formula; method; remark; result
Ti(NH)I adsorbed on N/Ti-terminated TiN(100); RPBE//rev-vdW-DF2; the same calculation in rev-vdW-DF2 missed its lab check; formation energy (against Ti(s), HI(g), NH3(g) and H2(g)) -1.57 eV
CH2CH on the (10-11) surface of ruthenium; optB88-vdW//rev-vdW-DF2; the same calculation in rev-vdW-DF2 missed its lab check; formation energy (against CH4(g) and H2(g)) 1.20 eV